Simulation summary

At the r2SCAN level, Zr at the Σ7 (321)[-111] symmetric tilt grain boundary in fcc Cu (substituting for Cu 0.5 Å from the boundary plane, one solute atom per 0.96 nm²) (remark: this method missed its lab check) shows an E_seg relative to a substitutional site in bulk Cu (negative if bound) of -0.71 eV.
According to transition-state theory on r2SCAN+rVV10, one Ne atom in amorphous La2Si2O7 (at one cell's bottleneck, centred 1.87 Å from the nearest atom of the undisturbed glass, closest contact Ne to O 2.37 Å) (remark: not checked against measurements; a learned potential made the glass; bonds of the glass change; the gas only turns or shifts at the saddle; the top is approximate, as no saddle converged; uncertain by an order of magnitude or more; a real film may be far more permeable) has a decimal logarithm of the permeability P (mol m⁻¹ s⁻¹ Pa⁻¹) of that simulation cell in the dilute-gas limit at 25 °C of -37.5, a decimal logarithm of the permeability P (mol m⁻¹ s⁻¹ Pa⁻¹) of that simulation cell in the dilute-gas limit at 200 °C of -28.8, a decimal logarithm of the permeability P (mol m⁻¹ s⁻¹ Pa⁻¹) of that simulation cell in the dilute-gas limit at 400 °C of -24.4 and a decimal logarithm of the permeability P (mol m⁻¹ s⁻¹ Pa⁻¹) of that simulation cell in the dilute-gas limit at 900 °C of -19.9.
According to RPBE on r2SCAN geometries, an Rh atom inserted into amorphous Ta₂N (relaxed from the largest voids, mean over sites) (remark: not checked against measurements; a learned potential made the glass; an estimate, as the glass settled further at some sites) has a solution energy with bulk rhodium as the reference state of -0.50 eV.
According to r2SCAN on r2SCAN+rVV10 geometries, a free-standing (011) film of 8 cation layers cut from polar orthorhombic (Pca21) Hf0.5Zr0.5O2 (polar axis c, Hf and Zr in alternate planes, at -3% biaxial strain, bare) (remark: not checked against measurements) has an E_rel of the parent bulk at equal strain (ref. unstrained bulk m-phase, P21/c) of 141.7 meV per cation.
At the r2SCAN level, N_O near the a-Al₂O₃/a-InGaZn₄O₇ interface (2.2 Å into the amorphous InGaZn4O7 from interface 1, at a site bonded to 4 Zn) (remark: one site in one model; a metastable level in HSE06; the glass itself may hold the carrier; the same calculation in HSE06 missed its lab check) shows a Fermi level above the amorphous InGaZn₄O₇ VBM at which charge states +1 and 0 have equal formation energy of 0.07 eV.
According to r2SCAN on HSE06 geometries, C on B's site next to Si on B's site in h-BN in P63/mmc (at the measured lattice, charge +1, spin 1/2, about C1 symmetry, nucleus: C with 3 N at 1.34 to 1.38 Å, part of the defect, 2.66 Å from the atom with the most spin) (remark: in a test radical the isotropic part was over 25% off the all-electron value) has a carbon-13 contact hyperfine coupling of 8.26 MHz and a dipolar ¹³C hyperfine coupling constant T (A∥ = a_iso + 2T) of 5.08 MHz.
At the RPBE on r2SCAN geometries level, Pt diffusing by the vacancy mechanism in hexagonal molybdenum phosphide in P6̄m2 (on P's site, paired with a vacancy of P) (remark: not checked against measurements; activation energies built on it missed their lab check) shows an in-plane migration barrier, (001) plane of 1.61 eV, an upper bound on the barrier to 3D long-range migration, Em of 3.41 eV and a highest saddle-point energy for solute jumps, relative to the most stable solute–vacancy pair of 1.32 eV.
According to transition-state theory on ωB97M-V//r2SCAN+rVV10, the etch step CH3F(g) → CH3 (on 1 P) + F (on 1 In) (CH3F breaking its C-F bond) on bare InP(110) (1.47 nm² cell) (remark: not checked against measurements) has a log10 of the pseudo-first-order rate constant in s⁻¹ per free site, from the gas at 1 Torr and 25 °C of -5.1, a log10 of the pseudo-first-order rate constant in s⁻¹ per free site, from the gas at 1 Torr and 250 °C of -2.1, a log10 of the pseudo-first-order rate constant in s⁻¹ per free site, from the gas at 1 Torr and 600 °C of -0.3, a log10 of the rate constant (s⁻¹) from the adsorbed state at 25 °C of -2.8, a log10 of the rate constant (s⁻¹) from the adsorbed state at 250 °C of 3.3 and a log10 of the rate constant (s⁻¹) from the adsorbed state at 600 °C of 6.6.